Calculated properties

formula  system  theory  shortest Si-Ru distance [Å]  shortest Si-Al distance [Å]  expansion normal to the boundary, relative to the clean one [Å]
silicon incorporated on the ruthenium sublattice at the Σ5 (210) symmetric tilt grain boundary about [001] in CsCl-type RuAl  0.84 solute atoms/nm²  r2SCAN  2.36  2.57  -0.02